| formula | space group | case | functional | remark | result |
|---|---|---|---|---|---|
| Mg2AgZn | Fm-3m | (110) surface, 11.7 Å film | DFT-PBE | - | ⟨d_NN⟩ 2.851 Å; vertical distance between the film's topmost and bottommost nuclei 9.584 Å; shortest nearest-neighbor distance 2.820 Å |
| Hg2SeTe | R3m | (11-20) surface, 4.6 Å film | DFT-r2SCAN | - | ⟨d_NN⟩ 2.650 Å; vertical distance between the film's topmost and bottommost nuclei 2.975 Å; shortest nearest-neighbor distance 2.597 Å |
| PdHfO3 (11-20) surface | R-3 | t_film = 5.5 Å | DFT-PBE | doubtful: the cells may differ in a second way, such as a distortion that only some of them made, so their differences needn't come from the stated change | ⟨d_NN⟩ 1.996 Å; shortest nearest-neighbor distance 1.904 Å |
| NbVAs4 (010) surface | Cm | t_film = 5.0 Å | DFT-PBE | - | ⟨d_NN⟩ 2.519 Å; vertical distance between the film's topmost and bottommost nuclei 3.793 Å; shortest nearest-neighbor distance 2.234 Å |
| ZrTiN2 | P4/mmm | (110) surface, 8.9 Å film | DFT-PBE | - | ⟨d_NN⟩ 2.130 Å; vertical distance between the film's topmost and bottommost nuclei 6.834 Å; shortest nearest-neighbor distance 2.011 Å |
| FePd (10-10) surface | P6_3/mmc | t_film = 9.3 Å | DFT-PBEsol | - | ⟨d_NN⟩ 2.532 Å; vertical distance between the film's topmost and bottommost nuclei 8.319 Å; shortest nearest-neighbor distance 2.483 Å |
| HgMgSeTe (11-20) surface | R3m | t_film = 11.2 Å | DFT-PBE | - | ⟨d_NN⟩ 2.669 Å; vertical distance between the film's topmost and bottommost nuclei 9.863 Å; shortest nearest-neighbor distance 2.550 Å |
| ordered W0.5Mo0.5Si2 (100) surface | C2/m | t_film = 11.7 Å | DFT-PBEsol | - | ⟨d_NN⟩ 2.546 Å; vertical distance between the film's topmost and bottommost nuclei 10.22 Å; shortest nearest-neighbor distance 2.506 Å |
| WVO4 (010) surface | Cmmm | t_film = 10.3 Å | DFT-PBE | - | ⟨d_NN⟩ 1.946 Å; vertical distance between the film's topmost and bottommost nuclei 9.631 Å; shortest nearest-neighbor distance 1.882 Å |
| orthorhombic SrSnO3 | Pnma | (001) surface, 11.6 Å film | DFT-PBE | - | ⟨d_NN⟩ 2.139 Å; vertical distance between the film's topmost and bottommost nuclei 10.69 Å; shortest nearest-neighbor distance 1.963 Å |
| ZrTiSe4 | P2/m | sheet, 2 layers | PBE+D3(BJ) | - | ⟨d_NN⟩ 2.587 Å; z_max − z_min of the atomic positions 9.216 Å; mean interlayer distance 5.992 Å |
| epsilon-TaN (10-10) surface | P-62m | t_film = 16.6 Å | DFT-PBE | - | ⟨d_NN⟩ 2.090 Å; vertical distance between the film's topmost and bottommost nuclei 14.71 Å; shortest nearest-neighbor distance 2.047 Å |